Computed values

Compound & Space group & Case & Theory & Result \\
\hline
Y$_{4}$O & Pm-3m, No. 221 & N dopant on an O site, 1 in 8 & r2SCAN+D3(BJ) & electronic DOS in a window of about ±0.4 eV centered on the Fermi energy 1.169 states/eV per atom \\
Mg$_{5}$RhAg & P4/mmm, No. 123 & Ru dopant on a Rh site, 1 in 4 & SevenNet-l3i5 (machine-learned potential) & substitution energy E$_{sub}$ 1.28 eV \\